Simulation summary

Calculations on the reaction CF3C(O)2CHC(CF3)O* → hfac* + O* on Rh(111) (hfac: hexafluoroacetylacetonate) with rev-vdW-DF2 (remark: this method missed its lab check) yield an activation barrier from the adsorbed reactant of 0.26 eV.

Calculations on the reaction Mo((CH3)3CN)2* → Mo(CH3C(CH2)(CH3)N)((CH3)3CN)* + H* on Mo(321) with RPBE//rev-vdW-DF2 yield an activation barrier from the adsorbed reactant of 0.50 eV.

With rev-vdW-DF2, we obtain for CC(O)CHCO(ads) → OCCHCO(ads) + C(ads) on Ru(10-11) (remark: this method missed its lab check) an activation barrier from the adsorbed reactant of 0.86 eV.

With RPBE//rev-vdW-DF2, we obtain for the reaction Ti(cyclo[CCHCHCHCH])(N(CH3)2)3* → Ti(N(CH3)2)3* + cyclo[CCHCHCHCH]* on Si-terminated C54-TiSi2(111) (remark: the surface itself rearranges; DFT didn't follow the whole path) an activation barrier from the adsorbed reactant of 1.11 eV.